First-principles data

With LAK on r2SCAN geometries, we obtain for an O atom (bonded to 1 In and 2 Ga; 2.87 Å from the defect) at an O vacancy (charge +2; the missing O was bonded to 3 Ga; nearest metals Ga at 2.1 Å, Ga at 2.3 Å, Ga at 2.7 Å, Ga at 2.7 Å and Ga at 3.8 Å) in amorphous indium gallium oxide with an atomic In:Ga ratio of 1:5 (remark: such values missed their lab check; a learned potential made the glass; the sign means little, as η is near 1) a ¹⁷O QCC (C_Q) of -5.10 MHz. With r²SCAN, we obtain for an O atom (bonded to 1 In, 1 Ga and 2 Zn; 2.19 Å from the defect) at interstitial H (charge +1; as a hydroxyl; nearest metals Zn at 2.4 Å, Ga at 2.6 Å, Zn at 2.6 Å, Zn at 2.7 Å and In at 2.8 Å) in amorphous In-Ga-Zn oxide (In:Ga:Zn = 5:1:6) (remark: such values missed their lab check; a learned potential made the glass) a ¹⁷O QCC (C_Q) of -3.10 MHz and a η (EFG) of 0.20. With r2SCAN with semicore states, we obtain for an O atom (bonded to 2 In, 1 Ga and 2 Zn at 2.08 to 2.33 Å) in a-InGaZnO (In:Ga:Zn = 3:1:1) (defect-free, quenched sample 8) (remark: such values missed their lab check; a learned potential made the glass) a ¹⁷O QCC (C_Q) of 2.15 MHz. Calculations on an O atom (bonded to 2 In and 2 Zn; 3.63 Å from the defect) at an O vacancy holding two H (charge +2; as one H on metal and a hydroxyl; the missing O was bonded to 3 In and 1 Zn; nearest metals In at 2.0 Å, Zn at 2.3 Å, In at 2.4 Å, In at 2.8 Å and Zn at 2.8 Å) in a-InGaZnO (In:Ga:Zn = 2:1:3) with LAK on r2SCAN geometries (remark: such values missed their lab check; a learned potential made the glass) yield a ¹⁷O QCC (C_Q) of -2.33 MHz. With r²SCAN, we obtain for an O atom (bonded to 1 In and 3 Zn; 3.43 Å from the defect) at interstitial H (charge +1; as a hydroxyl; nearest metals Zn at 2.4 Å, Zn at 2.5 Å, Zn at 2.5 Å, Zn at 2.6 Å and Zn at 2.6 Å) in amorphous indium zinc oxide with an atomic In:Zn ratio of 1:5 (remark: such values missed their lab check; a learned potential made the glass; includes a lasting rearrangement of the glass) a ¹⁷O QCC (C_Q) of 2.08 MHz and a η (EFG) of 0.89. Calculations on an O atom (bonded to 3 Ga; 2.10 Å from the defect) at an O vacancy (charge 0; the missing O was bonded to 1 In and 2 Ga; nearest metals Ga at 1.6 Å, In at 1.7 Å, Ga at 1.9 Å, Ga at 3.0 Å and Ga at 3.4 Å) in amorphous indium gallium oxide with an atomic In:Ga ratio of 1:2 with LAK on r2SCAN geometries (remark: such values missed their lab check; a learned potential made the glass) yield a ¹⁷O QCC (C_Q) of 4.53 MHz. Calculations on an O atom (bonded to 1 Ga and 3 Zn; 2.71 Å from the defect) at an O vacancy holding one H (charge +1; as H on metal; the missing O was bonded to 4 Zn; nearest metals Zn at 1.9 Å, Zn at 2.0 Å, Zn at 2.0 Å, Zn at 2.4 Å and Zn at 3.1 Å) in amorphous Ga-Zn oxide (Ga:Zn = 1:5) with HSE06 on r2SCAN geometries (remark: such values missed their lab check; a learned potential made the glass) yield a ¹⁷O QCC (C_Q) of 2.52 MHz. With LAK on r2SCAN geometries, we obtain for an O atom (bonded to 2 In and 2 Ga; 3.73 Å from the defect) at interstitial H (charge -1; as H on metal; nearest metals Ga at 1.7 Å, Ga at 1.8 Å, Ga at 2.6 Å, Zn at 2.7 Å and In at 3.1 Å) in amorphous In-Ga-Zn oxide (In:Ga:Zn = 1:4:1) (remark: such values missed their lab check; a learned potential made the glass; usually not the lowest form at this charge) a ¹⁷O QCC (C_Q) of -2.71 MHz. Calculations on an O atom (bonded to 3 Ga at 1.86 to 1.90 Å) (the 3rd highest in coupling of 4 such) in a-Ga2O3 (defect-free, quenched sample 7) with LAK on r2SCAN geometries (remark: such values missed their lab check; a learned potential made the glass) yield a ¹⁷O QCC (C_Q) of 5.69 MHz. Calculations on an O atom (bonded to 2 In and 1 Ga; 2.89 Å from the defect) at an O vacancy with one H 3.8 Å away (charge -1; as H on metal; the missing O was bonded to 1 Ga and 2 Zn; the metals nearest to the vacant site are In at 1.6 Å, In at 1.8 Å, Zn at 1.9 Å, Zn at 3.5 Å and In at 3.6 Å) in amorphous In-Ga-Zn oxide (In:Ga:Zn = 5:1:3) with LAK on r2SCAN geometries (remark: such values missed their lab check; a learned potential made the glass; it may ionize in a larger cell; metals trap two of the electrons, and in HSE06 such forms are almost never as stable as charge +1) yield a ¹⁷O QCC (C_Q) of -3.21 MHz. Calculations on an O atom (bonded to 2 Ga and 1 Zn at 1.83 to 2.04 Å) in amorphous Ga-Zn oxide (Ga:Zn = 1:2) (defect-free, quenched sample 4) with LAK on r2SCAN geometries (remark: such values missed their lab check; a learned potential made the glass; the sign means little, as η is near 1) yield a ¹⁷O QCC (C_Q) of -4.19 MHz. With HSE06 on r2SCAN geometries, we obtain for an O atom (bonded to 3 Ga; 2.72 Å from the defect) at an O vacancy holding one H (charge +1; as H on metal; the missing O was bonded to 2 Ga and 1 Zn; nearest metals Ga at 1.6 Å, Zn at 2.3 Å, Ga at 2.8 Å, Ga at 2.8 Å and Ga at 3.2 Å) in amorphous gallium zinc oxide with an atomic Ga:Zn ratio of 5:1 (remark: such values missed their lab check; a learned potential made the glass) a ¹⁷O QCC (C_Q) of 6.49 MHz.